First-principles data

At the r²SCAN level, an O atom (bonded to 4 Zn; 3.87 Å from the defect) at interstitial H (charge -1; as a hydroxyl; nearest metals Zn at 2.3 Å, Zn at 2.3 Å, Zn at 2.5 Å, Zn at 2.5 Å and In at 2.6 Å) in amorphous In-Zn mixed oxide with a molar In-to-Zn ratio of 1:5 (remark: such values missed their lab check; a learned potential made the glass; it may ionize in a larger cell; metals trap two of the electrons, and in HSE06 such forms are almost never as stable as charge +1) shows a ¹⁷O quadrupolar coupling constant C_Q of -1.95 MHz and an asymmetry η_Q of the quadrupole coupling tensor of 0.67.

According to DD-PBE0 on HSE06 geometries, substitutional rhenium on the gallium site (Re_Ga) in monoclinic gallium sesquioxide (charge +1, spin 3/2, on the Ga site with 6 O at a mean 2.00 Å, about Cs symmetry, nucleus: Ga with 6 O at 1.91 to 2.13 Å, 3.11 Å from the atom with the most spin, mean of 2 alike) (remark: the isotropic part lacks core polarization) has an A_iso(⁶⁹Ga) of 47.1 MHz and an axial hyperfine coupling constant b of ⁶⁹Ga (with A∥ = a + 2b) of 1.27 MHz.

According to r2SCAN+rVV10, a freestanding HfO2 membrane with (101) faces and 8 cation layers, derived from the centrosymmetric Pbcn polymorph (hkl in the 4.9 × 5.7 × 5.2 Å cell setting, 3 H2O/41 Å² adsorbed on each face) (remark: not checked against measurements; the bare film is only metastable; sensitive to the arrangement of H) has a shift in bulk-based ionization potential from the bare-slab value (averaged over both surfaces) of -0.32 eV.

According to r2SCAN+rVV10, adsorbed Mg cluster of size n = 5 on Rh(111) (unreacted adsorbed state) (remark: this method missed its lab check; the program warned about an electronic state; the slab's magnetism may be an artefact) has a ΔE(upright or heaped − flat-lying) of 1.39 eV.